Lu2C (P-3m1), on the lattice of Sc2C | r2SCAN | average nearest-neighbor distance ⟨d$_{NN}$⟩: 2.328 Å | average nearest-neighbor distance at the 3-coordinate Lu site: 2.328 Å
SnSiGe2 (Pmc21) | mBEEF (remark: doubtful: it includes the strain energy of another functional's geometry) | formation energy: 0.08 eV per atom
cubic As$_4$Sn$_3$ (P$\bar{4}$3m, no. 215), at 1 GPa | MACE-MPA-0+D3(BJ) (machine-learned potential) (remark: without LO-TO splitting) | highest Γ-point phonon frequency: 213 cm-1
Co2Pt (P-3m1), +2% biaxial strain in the (0001) plane | PBEsol | atomic volume: 12.6 Å³ per atom
trigonal Mo$_2$Se$_2$Te$_4$V (P3m1, no. 156) | r2SCAN+rVV10 | formation energy: -0.46 eV per atom
tetragonal AuBiSn$_2$ (P4/mmm, no. 123) | r2SCAN | electronic DOS in a window of about ±0.2 eV centered on the Fermi energy: 0.460 states/eV per atom | average v$_F$: 10.43 10⁵ m/s | total energy with respect to the P21/m structure: 65.89 meV per atom
monoclinic NbSe$_2$Te$_2$Ti (C2/m, no. 12) | r2SCAN+D3(BJ) | electronic DOS in a window of about ±0.4 eV centered on the Fermi energy: 0.634 states/eV per atom
monoclinic Al$_2$As$_6$GaIn$_3$ (Cm, no. 8), +2.4% biaxial strain in the (001) plane, other dimensions held | r2SCAN | harmonic mean of the directional hole effective masses: 0.123 m_e | median photon energy of the optical transitions: 3.820 eV | strain energy E$_s$: 13.28 meV per atom | average in-plane stress (tensile positive): 3.338 GPa
MgHfNbAg (P4mm) | HSE06 | electronic DOS in a window of about ±0.2 eV centered on the Fermi energy: 0.423 states/eV per atom | average v$_F$: 4.907 10⁵ m/s
PtCoGeSi (Pm) | SevenNet-0 (machine-learned potential) (remark: without LO-TO splitting) | highest Γ-point phonon frequency: 369 cm-1
monoclinic Al$_4$S$_2$Se$_3$ (C2/m, no. 12) | PBEsol | atomic volume: 19.3 Å³ per atom
triclinic AuClI$_2$K$_4$ (P$\bar{1}$, no. 2) | PBEsol+D3 (remark: doubtful) | harmonic mean of the directional hole effective masses: 1.926 m_e